crystal & symmetry & case & functional & result \\
\hline
Co1 Cu2 Ni2 & No. 160 & +0.75% biaxial strain in the (0001) plane & DFT (PBEsol) & electronic density of states near the Fermi level (within about 0.2 eV) 0.975 states/eV per atom; spin polarization near E$_F$ -52.41 %; maximum local spin moment 1.655 μ_B; elastic strain energy 1.578 meV atom⁻¹; half-trace of the in-plane stress tensor (compression negative) 3.032 GPa \\
Hg3 Pb1 S4 & No. 160 & - & MACE-MPA-0 (machine-learned potential) & atomic volume 29.2 Å³/atom \\